Computed values

Task: estimate the r2SCAN+rVV10 result for the VN/o-Hf₀.₅Zr₀.₅O₂/VN stack in short circuit ((001)-oriented Pca2_1 film, V-terminated (111) electrodes) (8 cation planes thick, ordered alloy, rock-salt VN strained to fit the film, abrupt single-domain model, polarization counted from cubic fluorite) (remark: not checked against measurements).
Answer: through-thickness electric field in the film (positive along P, negative against it) 2.7 MV/cm

Q: What does ωB97M-V/SMD//B3LYP-D4 give for the third transition state of the Zr-O cleavage reaction in the aqueous etching of ZrO₂ by HF (modeled with the Zr(OH)₃-OZr(OH)₃ cluster) (2 further explicit waters, etchant at 1 mol/L, a path on which the metal first binds the new group; at this point: Zr-O breaks)?
A: The Zr(central)–O(leaving) Wiberg index is 0.04, the IAO charge on the central Zr atom is 1.83 e and the partial charge on the leaving oxygen from intrinsic atomic orbital analysis is -0.86 e.

Q: What does RPBE ΔSCF on r2SCAN+rVV10 geometries give for an O atom (in C12H10Co2O6; bonded to C, and to 2 Mo of the surface) of reacted dicobalt hexacarbonyl tert-butylacetylene (rearranged) on Mo(110) with one threefold-site O atom per two top-layer Mo atoms (2×1 periodicity) (coverage 0.55 per nm²) (remark: its lab check passed, but had no case like this; other products may be lower)?
A: The EB(O 1s) (EF = 0, calibrated to one experimental line) is 531.53 eV.

Q: What does transition-state theory on RPBE//r2SCAN+rVV10 give for the etch step (*N)2(*NH)Si(NH2) + HBr(g) → (*N)2(*NH)SiBr + NH3(g) (HBr replacing NH2) on β-Si₃N₄(0001) terminated with 6.0 NH₂/nm² and 6.0 NH/nm² (1.50 nm² cell) (remark: r2SCAN+rVV10 missed its lab check on barriers; a higher saddle may lie on the way; the saddle covers only a later part of the step)?
A: The log10 of the unimolecular rate constant in s⁻¹ at 25 °C, adsorbed state to transition state is -20.1, the log10 of the unimolecular rate constant in s⁻¹ at 250 °C, adsorbed state to transition state is -5.8 and the log10 of the unimolecular rate constant in s⁻¹ at 600 °C, adsorbed state to transition state is 1.9.

Task: estimate the r2SCAN+rVV10 result for the band of the O-H stretch of hydrogen-bonded OH bonded to Ga and In (the lower in wavenumber of 2 such; one mode per cell) at the reacting site before the step O-SiH2(NEt2)* + H2O → O-SiH2(OH)* + HNEt2 (earlier: SiH2(NEt2)2 binds at O-H and loses NEt2 as HNEt2) on amorphous InGaZnO4 with 6.9 OH per nm² (1.2 nm² cell) (remark: one small patch, and a learned potential made the glass).
Answer: ⟨d⟩ of the stretching bonds 0.989 Å, Cartesian force constant of the bonded pair projected onto the bond axis 37.3 eV/Å² and H···N hydrogen bond distance 1.96 Å

Q: What does rev-vdW-DF2 give for the reaction Si3H8* + F* → SiH3SiH2SiH2* + HF* on Si-terminated ZrSi2(021) (axes c < a < b) (remark: this method missed its lab check; an adsorbed state has a lower form, perhaps behind a barrier; a pose with a barely broken bond is lower; the path may rise further; a lower path, on which other bonds change too, may exist; only an estimate, as no saddle converged)?
A: The E_act vs. separately adsorbed reactants is 0.94 eV.

Task: estimate the transition-state theory on PBEsol result for a single Pt adatom at a close-packed step on vicinal Rh(100) (remark: the same calculation in r2SCAN+rVV10 missed its lab check on barriers).
Answer: k_terrace per path for hopping (T = 25 °C) 7e-07 s⁻¹, k_terrace per path for hopping (T = 100 °C) 0.0037 s⁻¹, k_terrace per path for hopping (T = 250 °C) 63 s⁻¹ and k_terrace per path for hopping (T = 400 °C) 14000 s⁻¹

Q: What does a mean-field microkinetic model on rev-vdW-DF2 (worse than guessing on published processes) give for thermal ALD of HfSi on Si-terminated HfSi(210) (axes b < c < a) from HfCp2Cl2, then Si2Cl6, then H2 (doses: 10 Pa for 2 s then 100 Pa for 10 s then 100 Pa for 10 s, with 5 s purges) (remark: this model missed its lab check; the model has no sink for the precursor's carbon, so any that stays limits growth; some by-products' volatility is assumed; no growth of HfSi; that may be false, as this functional puts deposition too far uphill)?
A: The net Hf loading per cycle at T = 100 °C is 0.00 atoms/nm² and the net Si loading per cycle at T = 100 °C is 0.011 atoms/nm².

Q: What does TASK give for an O vacancy near the interface of nitrided SiO2 on the polar faces of 4H-SiC (2.0 Å into the amorphous SiO2 from interface 1, the Si face, (0001), of 4H-SiC against nitrided SiO2, at a site bonded to 2 Si) (remark: one site in one model; the carrier is trapped on other atoms nearby; its rebonding leaves an atom further out short of a bond; the same calculation in HSE06 missed its lab check)?
A: The Et − Ev (+2/+1), 4H-SiC is 1.01 eV and the Et − Ev (+1/0), 4H-SiC is 2.01 eV.

Task: estimate the LAK on r2SCAN geometries result for an In atom (bonded to 7 O; to 6 O without the defect; 3.93 Å from the defect) at an O vacancy (charge +2; the missing O was bonded to 3 In; nearest metals In at 2.3 Å, In at 2.3 Å, In at 2.6 Å, In at 3.0 Å and In at 3.5 Å) in am-In₂O₃ (remark: such values missed their lab check, which had only other elements; a learned potential made the glass; includes a lasting rearrangement of the glass).
Answer: QCC C_Q for In-115 161 MHz

Q: What does rev-vdW-DF2 give for O at a subsurface interstitial site of Al-terminated RuAl(100) (the most weakly bound atom of an adsorbed layer of 9.8 O atoms/nm² (7 per cell), with the others left on the surface, most stable site 2.15 to 4.3 Å deep) (remark: the layer reconstructs the surface, and other reconstructions may be lower)?
A: The vibrational wavenumber of O in the frozen host (lowest of its three modes) is 340 cm^-1, the O vibrational frequency (second highest of three modes, frozen lattice) is 358 cm^-1 and the O vibrational frequency (highest of three modes, frozen lattice) is 649 cm^-1.

Task: estimate the DFT-PBEsol result for Zr diffusion along the symmetric tilt grain boundary of hcp Ru with boundary plane (101̄2) and tilt axis [12̄10] (remark: the same calculation in r2SCAN missed its lab check).
Answer: energy of Zr in the substitutional position above its ground-state configuration there 0.00 eV and excess energy of the Zr_Ru–V_Ru defect complex over the most favorable Zr state there 1.36 eV

Task: estimate the DFT-HSE06 result for t-phase (P42/nmc) ZrO₂ containing 12.5 at.% Al on a cation basis and compensating V_O on 3.12% of the O sites, with Al successively filling adjacent cation planes parallel to (001) of the polar phase (stress-free, Zr28Al4O62 cell) (remark: not checked against measurements; the tetragonal cell is distorted, and is tetragonal only on average; the cell is held, and may deform if free).
Answer: mean high-frequency relative permittivity 4.41

Task: estimate the binary-encounter-Bethe (BEB) theory on G0W0 levels//ωB97X-D3(BJ) result for gaseous SnFI3 (name: fluorotriiodotin) (remark: not checked against measurements).
Answer: total ionisation cross section σ_ion for 100 eV electrons 18.3 Å², total ionisation cross section σ_ion for 200 eV electrons 13.6 Å², total ionisation cross section σ_ion for 500 eV electrons 7.64 Å² and total ionisation cross section σ_ion for 1000 eV electrons 4.54 Å²

Q: What does r2SCAN+rVV10 give for Pca2₁ ZrO₂ with Sr on 6.25% and Mo on 6.25% of the cation sites (stress-free, one quasi-random Zr28Sr2Mo2O64 cell, uniform polarization reversal through the tetragonal structure)?
A: The cell volume per cation at the saddle point is 34.73 Å3 and the calculated Eg (at the transition state) is 2.4 eV.

Task: estimate the DFT-r2SCAN result for a Zn atom (neighbours O at 1.90, 1.91 and 1.94 Å; nearest metal In at 2.97 Å; 3.68 Å from the defect) at interstitial H (charge +1; as a hydroxyl; nearest metals Ga at 2.4 Å, In at 2.6 Å, In at 2.7 Å, Zn at 2.8 Å and In at 3.0 Å) in amorphous phase of In-Ga-Zn-O with 3:1:1 cation stoichiometry (remark: not checked against measurements; a learned potential made the glass; without the cell's charged background, about 0.2 eV higher per unit of positive charge; with the core hole its sign may differ).
Answer: Zn 1s XPS binding energy shift (initial-state approximation) referenced to the mean of all Zn sites in the defect-free film 0.59 eV and initial-state contribution to the Zn 1s binding energy shift, referenced to the same atom with no defect present 0.26 eV

Task: estimate the PBEsol on HSE06 geometries result for interstitial H in zinc-blende InP [F-43m] (charge 0, spin 1/2, about C3v symmetry, nucleus: In with 4 P at 2.55 to 2.56 Å, 4.23 Å from the atom with the most spin, mean of 3 alike) (remark: this charge is never the stable one).
Answer: net unpaired spin inside the atomic Voronoi polyhedron 0.019 electrons

Task: estimate the DFT-PBEsol result for Lu2Ni2In [Cmmm] (with the a axis shorter than b) (remark: not checked against measurements).
Answer: electron-phonon coupling strength λ 0.255, λtr (∥ a) 0.259, b-axis transport EPC constant 0.242, λtr along the c axis 0.299 and logarithmically averaged phonon energy ħω_log 12.2 meV

Q: What does G0W0@ωB97X-D3(BJ)//ωB97X-D3(BJ) give for gaseous MoOCl(OtBu) (name: (tert-butoxo)chlorooxomolybdenum) (remark: not checked against measurements)?
A: The ionisation energy of occupied level 13, counted from the highest, degenerate levels grouped is 13.6 eV, the ionisation energy of occupied level 14, counted from the highest, degenerate levels grouped is 13.6 eV, the ionisation energy of occupied level 15, counted from the highest, degenerate levels grouped is 13.7 eV, the ionisation energy of occupied level 16, counted from the highest, degenerate levels grouped is 14.0 eV, the ionisation energy of occupied level 17, counted from the highest, degenerate levels grouped is 14.1 eV and the ionisation energy of occupied level 18, counted from the highest, degenerate levels grouped is 14.3 eV.

Q: What does DFT-r2SCAN give for a Zn atom (bonded to 4 O; to 5 O without the defect; 3.58 Å from the defect) at interstitial H (charge -1; as H on metal; nearest metals In at 2.0 Å, In at 2.1 Å, In at 2.8 Å, In at 3.0 Å and Zn at 3.0 Å) in amorphous In-Zn oxide (In:Zn = 2:1) (remark: not checked against measurements; a learned potential made the glass; usually not the lowest form at this charge; includes a lasting rearrangement of the glass; without the cell's charged background, about 0.2 eV higher per unit of positive charge; with the core hole its sign may differ)?
A: The Zn 1s XPS binding energy shift (initial-state approximation) referenced to the mean of all Zn sites in the defect-free film is 0.27 eV and the initial-state contribution to the Zn 1s binding energy shift, referenced to the same atom with no defect present is 0.29 eV.

Task: estimate the DFT-r2SCAN result for a defect pair of the N self-interstitial and the N self-interstitial in wurtzite AlN [P6₃mc, no. 186] (charge +2, Cs symmetry, local vibrational mode: the 4th highest of 4, mostly of atoms other than the defect's N and N, in a phonon gap) (remark: its lab check passed, but had no case like this).
Answer: mode frequency (harmonic) 595 cm^-1

Q: What does r2SCAN on HSE06 geometries give for La on Al's site next to Zn on Al's site in α-Al2O3 [R-3c] (charge 0, spin 1/2, about C1 symmetry, nucleus: Al with 6 O at 1.80 to 1.98 Å, 1.97 Å from the atom with the most spin) (remark: the isotropic part lacks core polarization)?
A: The a_iso(²⁷Al) is -12.9 MHz and the ²⁷Al anisotropic hyperfine constant b (A∥ = a + 2b) is 0.62 MHz.

Task: estimate the DFT-HSE06 result for a defect pair of a Si substitutional on Zr and a Ca substitutional on Zr in monoclinic ZrO₂ [P2₁/c, no. 14] (charge -1, spin 1/2, about C1 symmetry, nucleus: O with 1 Si at 1.69 Å, 1 Zr at 2.16 Å and 1 Ca at 2.61 Å, 2.13 Å from the atom with the most spin) (remark: this charge is never the stable one).
Answer: integrated p spin density inside the atomic PAW sphere 0.271 electrons

Q: What does BEEF-vdW on rev-vdW-DF2 geometries give for an ordered monolayer of the carboxylic acid C12H22O2 (R-COOH → RCOO* + H*, R = undec-10-enyl, H* on a surface anion) on bare m-WO₃(001) surface (1.84 molecules per nm², 1 per cell) (remark: this kind of calculation missed its lab check; such changes were mostly too negative; protons moved, so the layer isn't quite the equation's product)?
A: The coating-induced vacuum level shift without band bending is -1.25 eV.

Q: What does r2SCAN on r2SCAN+rVV10 geometries give for an O atom (in CH3O; bonded to C, and to Ti of the surface) of the adsorbed product of the step MeOH → OMe* + H* (MeOH dissociates at a bond to H) on clean TiN(100) surface (coverage 0.86 per nm²) (remark: the program warned about the relaxation's electronic state; the product may have lower forms)?
A: The ground-state q_Bader(O) is -1.15 e, the net Bader charge of the core-ionized oxygen atom, core-hole charge included is -0.71 e and the adsorbate Bader electron gain in the core-hole state (overstates charge transfer) is 0.41.

Task: estimate the LDA on r2SCAN+rVV10 geometries result for a ferroelectric Pca2_1 ZrO₂(001) film sandwiched between W(110) electrodes under short-circuit conditions (8 cation planes thick, bcc W strained to fit the film, abrupt single-domain model, polarization counted from cubic fluorite, with 1/2 O added for each outermost cation at its top interface, polarized away from the top interface) (remark: not checked against measurements; includes any change in the interface's reconstruction).
Answer: uncorrected change in energy on oxygen uptake by the stoichiometric interface, with O₂ at 0 K as reference -4.40 eV per O added

Q: What does optB88-vdW//rev-vdW-DF2 give for the reaction Zr(CH3O)(MeCp)(CH3)* → Zr(CH3O)(MeCp)* + CH3* on Al-terminated D023-ZrAl3(110) (remark: this method puts whole depositions too far uphill)?
A: The reaction energy E_rxn, non-interacting separate adsorbates is -0.29 eV.

Task: estimate the DFT-PBEsol result for perovskite SrZrO3 with 1 Ga for Zr and 1 F for O in 8 formula units (lowest arrangement found, stress-free, space group P1, pseudocubic axes a ≤ b ≤ c) (remark: the same calculation in PBEsol on the r2SCAN+rVV10 structure missed its lab check).
Answer: clamped-ion permittivity ε∞,a 4.56, ε∞ along b 4.57 and electronic (ion-clamped) permittivity along c 4.46

Task: estimate the r2SCAN ΔSCF result for an O atom (neighbours Ga at 1.81 Å (which has 4 O), Zn at 2.05 Å (4 O), In at 2.16 Å (6 O)) in amorphous phase of In-Ga-Zn-O with 2:1:3 cation stoichiometry (defect-free, quenched sample 5) (remark: not checked against measurements; a learned potential made the glass).
Answer: O 1s core-level binding energy shift relative to the O average in the defect-free film -0.19 eV

Task: estimate the r2SCAN+rVV10 result for a slab model of the orthorhombic Pca21 HfO₂ (100) surface (free-standing, 6 cation layers) (polar axis c, 1×2 cell, bare, doped with 1 La for Hf and 1 F for O per 51 Å² cell, dopants in the middle layers) (remark: not checked against measurements).
Answer: average effective coordination number (ECN) of lanthanum atoms 6.8, mean La bond distance 2.378 Å, average Bader charge of La 2.17 e, mean cation coordination number of F 3, mean F bond distance 2.270 Å and average Bader charge of F -0.79 e

Task: estimate the DFT-r2SCAN result for polar orthorhombic (Pca21) HfO₂ with Li on 6.25% of the cation sites and compensating vacancies on 4.69% of the O sites (stress-free, one quasi-random Hf30Li2O61 cell, uniform polarization reversal with oxygen crossing the cation planes, through Pbcm) (remark: the same calculation in r2SCAN+rVV10 missed its lab check; real films switch at far lower fields).
Answer: intrinsic Ec from the steepest slope of the path (forward) 24.0 MV/cm and intrinsic coercive field from the maximum slope of the switching path, backward 18.2 MV/cm

Task: estimate the DFT-r2SCAN result for Si-substituted Hf site at the (110) twin boundary of monoclinic-phase HfO₂ (substituting for Hf 1.4 Å from the boundary plane, charge 0, one solute atom per 1.15 nm²) (remark: not checked against measurements).
Answer: segregation energy E_seg (zero: solute substituting in bulk HfO₂, negative: bound) -0.50 eV